r2SCAN+rVV10 predicts that the reaction OH* + EtOH → OEt* + H2O (surface group's replacement) on OH-terminated β-Ga₂O₃(010) with 5.8 terminal OH/nm² plus 5.8 bridging OH/nm² (periodic surface cell, 1.37 nm²) has a Ga-O bond length of the newly formed bond in the product of 1.86 angstrom.